Simulation summary

- Li2PbGeCl6 in R3, Ga substituting for Ge, 1 in 4: PBEsol total magnetization of the cell 1 Bohr magnetons, maximum atom-resolved spin moment 0.359 Bohr magnetons
- Hf2PtSe4Te2, sheet: mTASK (remark: doubtful) ionization potential (IP) 4.93 eV
- Cs2MgZnAg2S4 in C222: HSE06 calculated band-gap energy 3.26 eV
- NbCo2Te3 in P2_1/m: rVV10 average DOS within approximately ±0.4 eV of the Fermi level 0.771 states/eV per atom, VRH shear modulus G 18.64 GPa, modulus of elasticity (Hill average) 48.19 GPa, maximum atom-resolved spin moment 1.247 Bohr magnetons, ν_VRH 0.292